DFT results

compound & symmetry & system & theory & remark & solution energy of Ti under Zr-rich conditions, relative to bulk Ti [eV] & solution energy of Ti under Si-rich conditions, relative to bulk Ti [eV] \\
\hline
ZrSi2 & Cmcm & Ti on Si's site, the lowest of the inequivalent sites, rich limits set by the pure elements or spontaneous vacancies, ignoring other compounds & optB86b-vdW on r²SCAN geometries & not checked against measurements & -0.37 & 0.64 \\